First-principles data

compound & case & functional & remark & result \\
\hline
low quartz (SiO2) & Y replacing Si, charge +1, spin 1, about C1 symmetry, nucleus: O with 2 Si at 1.61 Å, 2.6 Å from the atom with the most spin & HSE06 & a lower, rearranged state exists & ¹⁷O isotropic hyperfine coupling constant -6.98 MHz; uniaxial hyperfine constant b of the oxygen-17 nucleus (A∥ = a + 2b) -1.97 MHz; ¹⁷O quadrupolar coupling constant CQ -5.38 MHz; η 0.25; Voronoi spin population of the atom 0.021 electrons; atomic s spin population ρs (PAW sphere) 0.002 electrons \\
ZnO & Ga replacing Zn paired with a missing Zn atom, charge +1, spin 1, about Cs symmetry, nucleus: O with 4 Zn at 1.96 to 1.98 Å, 3.02 Å from the atom with the most spin, mean of 2 alike & PBEsol on HSE06 geometries & - & ¹⁷O isotropic hyperfine coupling constant -0.40 MHz; uniaxial hyperfine constant b of the oxygen-17 nucleus (A∥ = a + 2b) -3.10 MHz; ¹⁷O quadrupolar coupling constant CQ -0.56 MHz; Voronoi spin population of the atom 0.042 electrons \\